DFT results

With RPBE//rev-vdW-DF2, we obtain for the reaction CH3CH2C* → CH3CHC* + H* on Si-terminated tetragonal MoSi2(112) (remark: not checked against measurements; the surface itself rearranges) a reaction energy (each species adsorbed separately) of 0.25 eV. Calculations on the etch step *W + *Cl → WCl(g) (the W is an adatom, and takes Cl from the terrace) on W(110) whose terrace holds 0.9 Cl atoms per nm² (1.13 nm² slab cell) with r2SCAN+rVV10 (remark: not checked against measurements; the open-shell product is less sure) yield a reaction energy (to the separated products) of 7.18 eV, a desorption energy of the gaseous product of 6.82 eV and a desorption energy of the gaseous product (from its lowest adsorbed form found) of 7.13 eV.